Simulation summary

Calculations on Ni2LaP4 [#139] with DFT-r2SCAN yield a field gradient Vzz (La) of -13.6 ×10²¹ V/m², a field gradient's asymmetry (La) of 0.00, a quadrupole coupling size (La) of 67.7 MHz, a highest NQR line (La) of 14.5 MHz, a field gradient Vzz (Ni) of -1.63 ×10²¹ V/m² and a field gradient's asymmetry (Ni) of 0.00.
Calculations on MgTe2O5 [Pbcn] with DFT-r2SCAN yield a field gradient Vzz (Mg) of -0.55 ×10²¹ V/m², a field gradient's asymmetry (Mg) of 0.15, a quadrupole coupling size (Mg) of 2.63 MHz, a highest NQR line (Mg) of 0.784 MHz, a field gradient Vzz (Te) of -48.9 ×10²¹ V/m² and a field gradient's asymmetry (Te) of 0.53.
Calculations on Zn5Mo [#65] with DFT-r2SCAN yield a field gradient Vzz (Mo) of -1.28 ×10²¹ V/m², a field gradient's asymmetry (Mo) of 0.41, a quadrupole coupling size (Mo) of 0.682 MHz and a highest NQR line (Mo) of 0.198 MHz.
With DFT-r2SCAN, we obtain for Ni4YP2 [#166] a field gradient Vzz (Y) of -2.52 ×10²¹ V/m², a field gradient's asymmetry (Y) of 0.00, a field gradient Vzz (P) of -1.96 ×10²¹ V/m² and a field gradient's asymmetry (P) of 0.00.